First-principles data

Formula	Space group	Functional	Largest atomic spin magnetic moment [μ_B]
Co2Al2Cu3	I4mm, #107	DFT (r2SCAN)	1.851